Bi₂Mg₁₀Te₇ (C2), light: 520, lifetime: 1, gap: HSE06, bands: semilocal
functional: a photovoltaic cell's simulation (drift-diffusion, with HSE06's gap and AMSET on r2SCAN's bands)
cell efficiency under the laser at 520 nm: 44.6 %
open-circuit voltage under the laser at 520 nm: 1.46 V
short-circuit current per watt under the laser at 520 nm: 384 mA/W
fill factor under the laser at 520 nm: 79 %

MgSnN₂ (Pna2₁), light: 520, lifetime: 1, gap: HSE06, bands: semilocal
functional: a photovoltaic cell's simulation (drift-diffusion, with HSE06's gap and AMSET on r2SCAN's bands)
cell efficiency under the laser at 520 nm: 59.4 %
open-circuit voltage under the laser at 520 nm: 1.79 V
short-circuit current per watt under the laser at 520 nm: 391 mA/W
fill factor under the laser at 520 nm: 85 %

Bi₃SbTe₆ (P2₁/m)
functional: a photovoltaic cell's simulation (drift-diffusion, with HSE06's gap and AMSET on r2SCAN's bands)
cell efficiency under the laser at 520 nm: 2.9 %
fill factor under the laser at 520 nm: 48 %
short-circuit current per watt under the laser at 520 nm: 418 mA/W
open-circuit voltage under the laser at 520 nm: 0.15 V

InGa₃N₄ (Pmn2₁)
functional: a photovoltaic cell's simulation (drift-diffusion, with HSE06's gap and AMSET on r2SCAN's bands)
cell efficiency under the laser at 520 nm: 54.6 %
fill factor under the laser at 520 nm: 79 %
short-circuit current per watt under the laser at 520 nm: 376 mA/W
open-circuit voltage under the laser at 520 nm: 1.84 V